{"formula": "MgSc3Fe2", "sg": "P4/mmm", "case": "(110) surface, 4.4 Å film", "xc": "r2SCAN meta-GGA", "workfunction [eV]": 2.79}